crystal; symmetry; case; functional; theoretical band gap [eV]
Hg6MgSe6Te; R3m, no. 160; -; HISS; 0.36
MoNb2TaP4; P3m1, no. 156; in the TaW2MoP4 lattice; optB86b-vdW; 0.00
Sn3Ge2Si; Imm2; -; DFT-HSE06; 0.35
TlBaSb; Cmc2_1, no. 36; -; DFT-r2SCAN; 1.04